First-principles data

θ-CuAl2 symmetric tilt grain boundary (112)[1-10] with substitutional W on Al sites, with 1.21 solute atoms per square nanometre
functional: PBEsol + Landauer transport
remark: the same calculation in r2SCAN missed its lab check on pure metals' clean boundaries; may include another fault beside the boundary; a lower structure may exist; may not be converged
ΔRA relative to the clean boundary: 0.3 fΩ m²
RA product: 0.816 fΩ m²
R̄: 45.6 %
conductance per area from the Landauer formula: 0.5590 ×10¹⁵ S/m²

isolated Pd adatom on an unsupported 1T-PtS2 monolayer
functional: r²SCAN+rVV10
remark: not checked against measurements
binding energy of the free neutral atom to the sheet (positive if bound): 2.71 eV